Mn2Co3Al in Cmmm, elements: Al and Co by DFT (r2SCAN) -> minimum Al/Co site-exchange energy 0.36 eV